1. MgNi$_{2}$Cu$_{3}$ [P6/mmm, No. 191], zinc-for-magnesium substitution (Zn$_{Mg}$), 1 of 6 replaced: SCAN density of states within about 0.4 eV of the Fermi energy 0.674 states/eV per atom
2. ZrAuCu [P-6m2], Cd substituting for Cu, 1 in 12: HSE12s density of states within about 0.4 eV of the Fermi energy 0.520 states/eV per atom
3. ScCo$_{4}$Al$_{8}$ [I4/mmm, No. 139], neutral cobalt-site vacancy (V$_{Co}$), supercell of 26 atoms: GGA-PBEsol (remark: doubtful: it relaxed to a cell whose proportions differ from the given one's by over 8%) density of states within about 0.4 eV of the Fermi energy 0.613 states/eV per atom
4. Nb$_{6}$Zn$_{7}$ [R$\bar{3}$m, No. 166], zirconium-for-niobium substitution (Zr$_{Nb}$) (15-fold site), 1 of 24 replaced: GGA-PBEsol density of states within about 0.4 eV of the Fermi energy 0.670 states/eV per atom
5. Al2B3As3Sb2 [C2], Sn substituting for Al (site 2 of 2), 1 in 10: r2SCAN+D3(BJ)-ATM+SOC density of states within about 0.4 eV of the Fermi energy 0.185 states/eV per atom
6. ordered SrAg$_{2}$Sn$_{0.5}$Ge$_{1.5}$ [P$\bar{4}$m2, No. 115], neutral germanium-site vacancy (V$_{Ge}$) (5-fold site), supercell of 30 atoms: HSEsol density of states within about 0.4 eV of the Fermi energy 0.372 states/eV per atom
7. YScSb$_{2}$ [P$\bar{3}$m1, No. 164], neutral scandium-site vacancy (V$_{Sc}$), supercell of 36 atoms: r²SCAN density of states within about 0.4 eV of the Fermi energy 0.304 states/eV per atom
8. Ni$_{6}$In$_{2}$SnSb [P2, No. 3]: rev-vdW-DF2 density of states within about 0.4 eV of the Fermi energy 0.614 states/eV per atom
9. Mn$_{3}$C [Pnma, No. 62]: GGA-PBEsol density of states within about 0.4 eV of the Fermi energy 1.127 states/eV per atom
10. RhNiAuIn [F-43m], neutral Au-on-Ni antisite, 32-atom cell: GGA-PBEsol density of states within about 0.4 eV of the Fermi energy 0.566 states/eV per atom
11. Au7Ag5 [C2/m]: BEEF-vdW density of states within about 0.4 eV of the Fermi energy 0.267 states/eV per atom
12. Ti$_{4}$AuGaC$_{2}$ [P$\bar{6}$m2, No. 187], tin-for-gallium substitution (Sn$_{Ga}$), 1 of 4 replaced: HISS density of states within about 0.4 eV of the Fermi energy 0.393 states/eV per atom
13. Ti$_{2}$VRuO$_{6}$ [R3, No. 146], neutral titanium-site vacancy (v$_{Ti}$) (site 2 of 2), supercell of 40 atoms: N12 density of states within about 0.4 eV of the Fermi energy 0.462 states/eV per atom, spin polarisation of the electronic states near the Fermi level 63.54 %, total magnetic moment per cell 7.998 μB, largest local magnetic moment (spin contribution) 1.823 μB
14. FrGaP [Immm, No. 71], silicon-for-phosphorus substitution (Si$_{P}$), 25% Si doping: r²SCAN density of states within about 0.4 eV of the Fermi energy 0.300 states/eV per atom
15. hexagonal ZrP [P6$_{3}$/mmc, No. 194]: WC density of states within about 0.4 eV of the Fermi energy 0.309 states/eV per atom
16. MnAl$_{3}$ [P4$_{2}$/mnm, No. 136]: r²SCAN density of states within about 0.4 eV of the Fermi energy 0.198 states/eV per atom, spin polarisation of the electronic states near the Fermi level 35.31 %, largest local magnetic moment (spin contribution) 1.146 μB
17. Cu2HgSiSeTe3 [Cm], Cd substituting for Hg, 1 in 4: GGA-PBEsol density of states within about 0.4 eV of the Fermi energy 0.096 states/eV per atom
18. PdNi$_{2}$B [Cmcm, No. 63], gallium-for-boron substitution (Ga$_{B}$), 1 of 6 replaced: r2SCAN+SOC density of states within about 0.4 eV of the Fermi energy 0.729 states/eV per atom
19. Hf$_{2}$TaSSe$_{5}$ [P3m1, No. 156], neutral sulfur-on-selenium antisite (S$_{Se}$) (site 5 of 5), supercell of 36 atoms: HSE06+D3(BJ) density of states within about 0.4 eV of the Fermi energy 0.215 states/eV per atom
20. WFe$_{4}$Zn [F$\bar{4}$3m, No. 216], neutral zinc-site vacancy (V$_{Zn}$), supercell of 24 atoms: GGA-PBEsol density of states within about 0.4 eV of the Fermi energy 0.968 states/eV per atom, spin polarisation of the electronic states near the Fermi level -11.21 %, total magnetic moment per cell 21.46 μB, largest local magnetic moment (spin contribution) 1.626 μB
21. Hf$_{3}$CoSi$_{3}$ [C2/m, No. 12], antimony-for-silicon substitution (Sb$_{Si}$) (next to 3 Co, 5 Hf and 1 Si), 5.56% Sb doping: DFT-LDA (remark: doubtful: the average over energy may be far from the value at the Fermi level itself, and can even change the other way) density of states within about 0.4 eV of the Fermi energy 0.532 states/eV per atom
22. Hf$_{4}$C$_{3}$S [R$\bar{3}$m, No. 166]: HSE density of states within about 0.4 eV of the Fermi energy 0.272 states/eV per atom
23. SrLa$_{2}$Ag [P4mm, No. 99], neutral lanthanum-on-strontium antisite (La$_{Sr}$), supercell of 32 atoms: GGA-PBEsol density of states within about 0.4 eV of the Fermi energy 1.202 states/eV per atom
24. MgSc$_{3}$Au$_{2}$ [Pmc2$_{1}$, No. 26], tin-for-magnesium substitution (Sn$_{Mg}$), 1 of 4 replaced: HSEsol density of states within about 0.4 eV of the Fermi energy 0.436 states/eV per atom